Computed values

When Ba2Au2In (Immm) is calculated with hybrid DFT (HSE06), the enthalpy of formation is -0.64 eV per atom.
We ran DFT (r2SCAN) on Ca2PdPt3 (R-3m) and found that its enthalpy of formation is -0.95 eV per atom.
We ran DFT (PBEsol) on LuSb2O4Cl (P4/mmm) and found that its enthalpy of formation is -2.08 eV per atom.
When Sn2PbSiO8 (Imm2) is calculated with DFT (PBEsol) (remark: without LO-TO splitting), the highest optical phonon frequency at Γ is 768 1/cm.
When tetragonal TiHfSb (#107) is calculated with AM05, the ρλ figure of merit for basal-plane transport is 20.02 10⁻¹⁶ Ω m² and the (ρλ)_c is 9.191 10⁻¹⁶ Ω m².
When tetragonal CaScS₂ (#123) is calculated with LDA+SOC, the electronic density of states near the Fermi level (within about 0.2 eV) is 0.370 states/eV per atom and the ⟨v_F⟩ is 6.019 10⁵ m/s.
We ran DFT (PBEsol) on monoclinic Ru₃Zn₂Ge (#10) and found that its calculated bandgap is 0.00 eV.
When ZnS (P63mc) is calculated with DFT (PBEsol), the frequency of the lowest Γ-point optical mode (negative values denote imaginary frequencies) is 17.61 1/cm, the one-third of the trace of the high-frequency dielectric tensor is 6.088, the direction-averaged n(0) is 2.467 and the Δn (n_e − n_o) is 0.002. When ZnS (cubic, F-43m) is measured, the electronic permittivity is 5.13. When ZnS (wurtzite, P63mc) is measured, the size of the birefringence is 0.004 (single crystal, at 1400 nm). When ZnS (β, cubic, F-43m) is measured, the refractive index is 2.368 (single crystal, at 589 nm).